DFT results

Formula, Space group, Theory, Density of states at the Fermi level with spin-orbit coupling [per eV per atom]
Ba2TaS4, I4/mmm, r2SCAN+rVV10, 0.28
Sr2Pt3AuGa4, P-4m2, r²SCAN, 0.48
UHfTe4, P2/m, r2SCAN+rVV10, 0.44
TaTeSe, P3m1, r2SCAN+rVV10, 0.63
Np2N3, Ia-3, r²SCAN, 0.38
Pd3Cu2Au8, P2/m, r²SCAN, 0.32
Pd6BiTe, P4/mmm, r²SCAN, 0.86
Cu3Mn3Te2O16, Cm, r2SCAN+U, 0.18